* ordered Hf0.25Ti0.75O2 in #2: DFT (r2SCAN) net magnetic moment 0.00 μB per atom
* Ta11HfC6 in #164: DFT (r2SCAN) net magnetic moment 0.00 μB per atom